First-principles data

[HSE06 on r2SCAN geometries] low-density amorphous structure of InGaZnO4 at 4.75 grams per cubic centimetre, O atom (bonded to 1 In, 1 Ga and 1 Zn at 1.81 to 2.14 Å), defect-free quenched configuration #8 (remark: such values missed their lab check; a learned potential made the glass): quadrupole coupling C_Q of ¹⁷O = 5.43 MHz
[PBEsol ΔSCF on r2SCAN+rVV10 geometries] α-cristobalite SiO2(101) slab with single (Q3) silanols at a coverage of 4.9 nm⁻², C atom (in a molecule with no bond to the surface; bonded to 2 H and 2 C; one of 2 alike) of intact adsorbed BuSH, surface coverage 0.61 nm⁻² (remark: not checked against measurements): core-level C 1s binding-energy shift (relative to C bonded to 2 H and 2 C in gaseous BuSH, 1.52 and 1.53 Å from its heavy neighbours) = -0.50 eV